## Ta$_2$NbPd$_8$ (space group C2/m)
r2SCAN results
interband ε2 (0.5 eV): 64
interband ε2 (0.75 eV): 45
interband ε2 (1 eV): 35
interband ε2 (1.25 eV): 31
interband ε2 (1.5 eV): 31
interband ε2 (2 eV): 27

## K3Nb2O9Pu (space group P-3m1, #164)
r²SCAN+U results
volume: 13.6 Å³ per atom

## Sr3Pt7Cu2 (space group R-3m)
r2SCAN results
field gradient Vzz (Cu): -5.00 ×10²¹ V/m²
field gradient's asymmetry (Cu): 0.00
quadrupole coupling size (Cu): 26.6 MHz
highest NQR line (Cu): 13.3 MHz

## Ni$_3$Ga$_7$ (space group Im$\bar{3}$m)
r2SCAN results
mean Bader charge (Ni): -0.62 e
mean Bader charge (Ga): 0.26 e

## Nb2O8Pu (space group C2/m, #12)
r2SCAN results
energy of formation: -2.79 eV per atom

## Ca4Mg3Ag (space group P4/mmm)
r2SCAN results
field gradient Vzz (Ag): -1.98 ×10²¹ V/m²
field gradient's asymmetry (Ag): 0.00

## Y$_2$Al (space group Pnma)
r2SCAN results
reflectance (450 nm): 48 %
reflectance (550 nm): 54 %
reflectance (633 nm): 53 %
reflectance (650 nm): 53 %

## SnBi (space group I$\bar{4}$m2)
r²SCAN+rVV10 results
plasma frequency: 8.67 eV
rms Fermi velocity: 12.9 ×10⁵ m/s
resistivity times mean free path: 8.80 ×10⁻¹⁶ Ω m²
lowest plasma frequency: 8.42 eV
highest plasma frequency: 8.79 eV
resistivity times mean free path along best axis: 8.54 ×10⁻¹⁶ Ω m²

## La2Nb2O5Se2 (space group I4/mmm)
r2SCAN results
states at the Fermi level per eV per atom of its element (La 5d): 0.050
states at the Fermi level per eV per atom of its element (La 4f): 0.046
states at the Fermi level per eV per atom of its element (Nb 4d): 0.79
states at the Fermi level per eV per atom of its element (O 2p): 0.052
states at the Fermi level per eV per atom of its element (Se 4p): 0.014

## CuCoCrO4 (space group P4122)
r²SCAN+U results
mean Bader charge (Cu): 1.37 e
mean Bader charge (Co): 1.40 e
mean Bader charge (Cr): 1.90 e
mean Bader charge (O): -1.17 e

## Rb$_2$Gd$_2$Te$_3$S (space group P3m1)
r²SCAN+rVV10 results
mean electron mass: 0.66 electron masses

## CaCr$_4$(PO$_4$)$_4$ (space group P1)
r²SCAN+U results
mean Bader charge (Ca): 1.68 e
mean Bader charge (Cr): 1.73 e
mean Bader charge (P): 3.87 e
mean Bader charge (O): -1.51 e

## Ti$_3$V$_2$Zn (space group P4/mmm)
r2SCAN results
shear modulus: 60.1 GPa
Young's modulus: 155 GPa
Poisson ratio: 0.29
density: 5.41 g/cm³
hydrostatic bulk modulus: 121 GPa
universal anisotropy index: 0.67

## Rb$_4$La$_3$CeO$_8$ (space group R$\bar{3}$m)
HSE06 results
sizes of the largest moments within atomic spheres (Ce): 0.94 μB

## Sr$_4$LaTe$_5$ (space group I4/mmm)
r²SCAN+rVV10 results
field gradient Vzz (La): -1.48 ×10²¹ V/m²
field gradient's asymmetry (La): 0.00
quadrupole coupling size (La): 7.35 MHz
highest NQR line (La): 1.57 MHz

## CuZnP (space group R3m)
r2SCAN results
colour CIELAB (L*): 70
colour CIELAB (a*): -1
colour CIELAB (b*): -6
colour CIELAB (C*): 7